Simulation summary

Ga2HgS2Se2 in P1, triclinic, neutral Ga vacancy defect (site 1 of 2), calculated in a cell of 35 atoms by r2SCAN+D4 -> total spin magnetic moment of the cell 1 μB, maximum spin magnetic moment on a single atom 0.398 μB
B2O6PtSr in R-3, rhombohedral, Zn substituting for B, 1/8 substitution by BLYP -> total spin magnetic moment of the cell 1 μB, maximum spin magnetic moment on a single atom 0.174 μB
Bi4O11Ta2 in P-1, triclinic, P substituting for O (site 4 of 11), 1/22 substitution by r2SCAN -> total spin magnetic moment of the cell 1 μB, maximum spin magnetic moment on a single atom 0.466 μB
Ba2NH in R3m, neutral H interstitial, 28-atom cell by HSE06 (remark: doubtful) -> total spin magnetic moment of the cell 0.250 μB, maximum spin magnetic moment on a single atom 0.006 μB
Cu3Au-type MnNi3, Ge substituting for Ni, 1/24 substitution by r2SCAN (remark: doubtful) -> total spin magnetic moment of the cell 43.54 μB
beta-O2Se in Pmc21, orthorhombic, Fe substituting for Se (site 1 of 2), 25% Fe-doped by LDA+U -> total spin magnetic moment of the cell 4 μB, maximum spin magnetic moment on a single atom 3.373 μB
α-SSn, Nb substituting for Sn, 1/16 substitution by PBEsol (remark: doubtful: the moment doesn't fit the electron count, so bands are partly filled on this k-mesh) -> total spin magnetic moment of the cell 1.727 μB, maximum spin magnetic moment on a single atom 0.982 μB
MgO6Ta2 in P42/mnm, tetragonal, Ag substituting for Mg, 1/4 substitution by r2SCAN+rVV10 (remark: doubtful) -> total spin magnetic moment of the cell 0.333 μB, maximum spin magnetic moment on a single atom 0.175 μB